PBEsol run on SiC: 4H-SiC with 2 Al and 1 C added, and 3 Si removed, in charge state −2, structure e4d4e6 finished: ΔE vs. initial structure = 0.00 eV